First-principles data

- monoclinic C₃H₅AuClN (P2₁/m), under an applied pressure of 8 GPa: HSE06+D3 mean electron mass 1.45 electron masses
- triclinic C₁₂H₁₆NiO₂S₈ (P1̄): rVV10 (remark: doubtful) mean electron mass 2.65 electron masses
- triclinic C₅H₄N₂O₃Se₂ (P1̄): r2SCAN+D4 mean electron mass 2.83 electron masses
- ZnScAlSe2Te2 (C2): r²SCAN mean electron mass 0.52 electron masses
- hexagonal AlBBaF₂O₃ (P6₃/m): PBEsol mean electron mass 0.45 electron masses
- Nb9AsO25 (P4/n), -3% uniaxial strain along [110]: r²SCAN (remark: doubtful) mean electron mass 1.01 electron masses
- triclinic C₁₈H₁₀S₄ (P1̄), under an applied pressure of 6 GPa: r2SCAN+rVV10 mean electron mass 0.59 electron masses
- monoclinic Bi₃O₂S₄Sb (Cm), under an applied pressure of 6 GPa: PBEsol mean electron mass 0.23 electron masses
- Sn3ZnO4 (Amm2): vdW-DF3-opt2 mean electron mass 0.39 electron masses
- triclinic C₁₈H₁₂N₄ (P1̄), under an applied pressure of 1 GPa: r2SCAN+D3(BJ)-ATM mean electron mass 1.03 electron masses
- tetragonal Ba₃Hf₂S₇ (I4/mmm): MS1 mean electron mass 0.27 electron masses
- orthorhombic AuBiCs₂ (Cmcm): HSE06 mean electron mass 0.21 electron masses
- hexagonal Be₃N₂ (P6₃/mmc), biaxially strained by -1.5% in the (0001) plane: rMS-RPBEl mean electron mass 0.34 electron masses
- triclinic As₂Ru₂SeTe (P1̄): PBEsol mean electron mass 0.82 electron masses
- tetragonal Ba₃S₄Sn (P4/mmm): r²SCAN mean electron mass 0.23 electron masses
- MgZn6Te7 (R3m), +2.25% biaxial strain in the (11-20) plane: r²SCAN mean electron mass 0.11 electron masses
- tetragonal Ag₂AlGaSe₄ (I4̄): r²SCAN mean electron mass 0.13 electron masses
- CS2 (P42/mnm): rVV10 (remark: doubtful) mean electron mass 1.04 electron masses
- orthorhombic HLa₂LiO₃ (Immm): HSE06 mean electron mass 0.58 electron masses
- monoclinic Cu2SiS3 (Cc): HSE12 mean electron mass 0.29 electron masses
- monoclinic Hg₃I₃P (Pm), with the lattice vectors of Hg₃AsI₃: mBJ mean electron mass 0.17 electron masses
- orthorhombic O₃PbZr (Amm2): r²SCAN mean electron mass 0.36 electron masses
- HgZnO2 (R-3m), -1.6% biaxial strain in the (10-10) plane: PBEsol (remark: doubtful: a label or description may not fit the structure that was computed) mean electron mass 0.42 electron masses
- triclinic C₁₄H₁₄N₄O₄ (P1̄), biaxially strained by +1.5% in the (001) plane: r2SCAN+rVV10 (remark: doubtful) mean electron mass 3.13 electron masses